Simulation summary

[r²SCAN] CoRh2Al4 (space group P4/mmm): absorption cross section per particle volume (C_abs/V) for a small sphere immersed in water, 400 to 700 nm = 22 μm²/μm³, absorption cross section per particle volume (C_abs/V) for a small sphere immersed in water, 700 to 1350 nm = 6.2 μm²/μm³
[r²SCAN] BaCaZn10 (space group Pmmm): spectral width of the indefinite-permittivity range = 0.00 eV, mean imaginary part of the interband dielectric function from 800 to 2500 nm = 37
[r²SCAN] Zr2V4Sn3C3 (space group C2/c): calculated Eg^SOC = 0.00 eV
[r2SCAN+rVV10] Tl8HgO4 (space group C2/m): DOS at EF with SOC = 0.015 per eV per atom
[r²SCAN] Hf2TiNi2Pd2As4 (space group Pm): Pd 4d electron count per atom (filled states) = 9.1, centroid of the occupied Pd 4d PDOS (EF = 0) = -4.19 eV, As 4s electron count per atom (filled states) = 1.6, centroid of the occupied As 4s PDOS (EF = 0) = -12.20 eV, As 4p electron count per atom (filled states) = 3.8, centroid of the occupied As 4p PDOS (EF = 0) = -4.39 eV
[r²SCAN] Ti3GeO (space group Cmcm): reflectivity (450 nm) = 48 %, reflectivity (550 nm) = 55 %, reflectivity (633 nm) = 55 %, reflectivity (650 nm) = 56 %
[r2SCAN+rVV10] Ta3TeI7 (space group P6_3mc): electric field gradient Vzz at Ta = -18.0 ×10²¹ V/m², asymmetry parameter of the electric field gradient at Ta = 0.07, modulus of the tantalum nuclear quadrupole coupling e²Qq/h = 1378 MHz, highest ν_NQR(Ta) = 295 MHz, electric field gradient Vzz at Te = -0.114 ×10²¹ V/m², asymmetry parameter of the electric field gradient at Te = 0.00
[r²SCAN] Sr2PdAl3 (space group P6_3/mmc): Pd 4d electron count per atom (filled states) = 9.4, centroid of the occupied Pd 4d PDOS (EF = 0) = -3.33 eV, Al 3p electron count per atom (filled states) = 2.6, centroid of the occupied Al 3p PDOS (EF = 0) = -2.34 eV
[r²SCAN] La2Pd4GeSb3 (space group P-4m2): intraband plasma frequency = 3.68 eV, root-mean-square Fermi velocity = 5.15 ×10⁵ m/s, ρλ = 20.6 ×10⁻¹⁶ Ω m², smallest principal plasma frequency = 2.62 eV, largest intraband plasma frequency = 4.11 eV, resistivity scaling figure of merit ρλ for the best axis = 16.6 ×10⁻¹⁶ Ω m²
[r²SCAN] KAgInF6 (space group C2): formation energy relative to the convex hull = 52 meV per atom, cohesion energy = 3.62 eV/atom, ρ = 3.91 g/cc
[r²SCAN] Pd7Ga3 (space group C2/m): C44 = 64.7 GPa, C55 = 48.9 GPa, C66 = 64.9 GPa, C15 = 10.1 GPa, C25 = -1.2 GPa, C35 = -5.4 GPa
[r2SCAN + SOC] TlGeBr2Cl (space group Cm): bandgap (r2SCAN, SOC included) = 1.00 eV
[r²SCAN] NbNi6Al (space group P-6m2): Nb 4d electron count per atom (filled states) = 4.4, centroid of the occupied Nb 4d PDOS (EF = 0) = -3.37 eV, Ni 3d electron count per atom (filled states) = 8.8, centroid of the occupied Ni 3d PDOS (EF = 0) = -2.09 eV, Al 3p electron count per atom (filled states) = 2.5, centroid of the occupied Al 3p PDOS (EF = 0) = -4.15 eV
[r²SCAN] Zr4TiRu5 (space group P4/mmm) (remark: metallic, and in good metals electrons carry most of the heat): Pugh's ratio B/G = 2.19, P-wave velocity VP = 5.91 km/s, transverse sound velocity = 3.15 km/s, average sound velocity = 3.52 km/s, ΘD = 410 K, κL,min = 1.0 W m⁻¹ K⁻¹
[r2SCAN shifted to the HSE06 gap] CuPdP2O7 (space group C2): lowest photon energy with direct absorption coefficient α_dir ≥ 1 μm⁻¹ = 3.31 eV, calculated E_onset − Eg = 0.07 eV, lowest photon energy with direct absorption coefficient α_dir ≥ 10 μm⁻¹ = 3.91 eV, α_direct at λ = 589 nm = 0.00 per μm, ideal solar cell efficiency for a 0.5 μm thick absorber with direct absorption only = 2.0 %
[r²SCAN] YAgSeS (space group P2_1): CBM effective mass = 0.48 m_0